Y2PdGa2 in No. 12 was studied in DFT-PBEsol, where its elastic Debye temperature equals 283.3 K. Within DFT-r2SCAN, a neutral Na-on-Bi antisite in Na2AcBiSe4 in P2/m (32-atom cell) is found to have a mean outward shift of the defect site's first shell of neighbours of 0.128 Å and a largest shift of a host atom of 0.211 Å. Within DFT (LDA), the (100) surface plane of BaPtAuBi2 in No. 11 (film 10.0 angstroms in thickness) is found to have a density of states within about 0.2 eV of the Fermi level of 0.434 states/eV per atom. Within DFT-HSE06, Co incorporated on the Pd sublattice (Co_Pd) (site 1 of 4) in Pd20Te7 in No. 148 (1/20 substitution) is found to have a density of states within about 0.4 eV of the Fermi level of 0.323 states/eV per atom, a spin polarisation near the Fermi level of -1.20 %, a net spin moment of the cell of 2.068 μB and a largest spin moment on one atom of 2.041 μB. Ag incorporated on the Au sublattice (Ag_Au) in ScAuSnS2Se in No. 63 (1/6 substitution) was studied in DFT-HSE06 (remark: doubtful: the cells may differ in a second way, such as a distortion that only some of them made, so their differences needn't come from the stated change), where its calculated widest gap near the Fermi level equals 1.004 eV and its calculated gap between filled and empty levels equals 1.004 eV. H2MnPCO6 in No. 12 was studied in r2SCAN+rVV10, where its calculated widest gap near the Fermi level equals 2.325 eV and its calculated gap between filled and empty levels equals 2.325 eV. Within WC, the (101) surface plane of Ta2Al in No. 140 (film 13.9 angstroms in thickness) is found to have a density of states within about 0.2 eV of the Fermi level of 0.794 states/eV per atom. Within DFT-r2SCAN, a neutral N-site vacancy (V_N) in Ga3BNP3 in No. 38 (pure-element reservoirs, 48-atom supercell) is found to have a formation energy of 2.37 eV.